[r²SCAN] Ti5Ir6Cu [Immm, no. 71] (remark: metallic, and in good metals electrons carry most of the heat): Pugh's ratio B/G = 2.48, longitudinal elastic wave velocity (vl) = 5.17 km s⁻¹, transverse acoustic velocity = 2.65 km s⁻¹, Debye velocity = 2.97 km s⁻¹, θ_Debye = 362 K, minimum lattice contribution to the thermal conductivity = 0.98 W/(m·K)
[r²SCAN] CrCoNiRh [Pmmm, no. 47]: modulus of the cobalt nuclear quadrupole coupling e²Qq/h = 19.4 MHz, frequency of the uppermost Co NQR line = 4.11 MHz, Vzz(Ni) = -2.35 ×10²¹ V/m², (Vxx − Vyy)/Vzz at the Ni site = 0.94, modulus of the nickel nuclear quadrupole coupling e²Qq/h = 9.22 MHz, frequency of the uppermost Ni NQR line = 5.24 MHz
[r²SCAN] Rh2ZrAl [Fm-3m, no. 225]: dip position in the reflection spectrum = 530 nm, R_min at the reflectivity dip = 31 %
[r²SCAN] CaNiSn [C2/m]: average volume per atom = 22 Å3/atom
[r²SCAN] NbAuZn [I4mm, no. 107]: ρλ along the worst axis = 20.8 ×10⁻¹⁶ Ω m²
[r²SCAN] Ca2Ir2Zn3Ga [Cm, no. 8]: occupation n_5d per Ir atom = 8.6, occupied Ir 5d band center relative to the Fermi level = -2.38 eV, occupation n_3d per Zn atom = 10, occupied Zn 3d band center relative to the Fermi level = -7.24 eV, occupation n_4s per Ga atom = 1.5, occupied Ga 4s band center relative to the Fermi level = -6.60 eV
[r²SCAN] wurtzite GaN [P63mc]: average QTAIM atomic volume of Ga = 9.2 Å^3, average QTAIM atomic volume of N = 13.5 Å^3
[r²SCAN] Ti4C2P [Cmcm, no. 63]: color coordinate L* = 72, colour parameter a* = 0.00, CIE b* = -2, C* = 2
[HSE] CdInSnS4 [Imma, no. 74]: calculated electronic band gap = 0.0 eV
[r²SCAN] Ag4SnF10 [I4/m, no. 87]: partial DOS of Ag 4d states at EF per eV and Ag atom = 0.99, partial DOS of Sn 5s states at EF per eV and Sn atom = 0.011, partial DOS of Sn 5p states at EF per eV and Sn atom = 0.007, partial DOS of F 2p states at EF per eV and F atom = 0.17
[r²SCAN] TaRh2Cu [Fm-3m, no. 225]: average Ta Bader charge = 1.54 e, average Rh Bader charge = -0.79 e, average Cu Bader charge = 0.04 e
[r²SCAN] Ag4Au5Ga [P-1, no. 2]: bulk modulus K = 124 GPa
[r²SCAN] Sc2Zr3Sb3 [P63/mcm, no. 193]: Vzz(Sc) = 0.16 ×10²¹ V/m², (Vxx − Vyy)/Vzz at the Sc site = 0.00, modulus of the scandium nuclear quadrupole coupling e²Qq/h = 0.846 MHz, frequency of the uppermost Sc NQR line = 0.181 MHz, Vzz(Zr) = -4.03 ×10²¹ V/m², (Vxx − Vyy)/Vzz at the Zr site = 0.02
[r²SCAN] LaHfSn [P4/nmm, no. 129]: enthalpy of formation = -0.6 eV/atom
[r²SCAN] Sr2Pd3Zn6 [P-62m, no. 189]: modulus of the palladium nuclear quadrupole coupling e²Qq/h = 107 MHz, frequency of the uppermost Pd NQR line = 31.8 MHz
[r²SCAN] WCrRuPt [Pmmm, no. 47]: ρλ along the worst axis = 14.8 ×10⁻¹⁶ Ω m²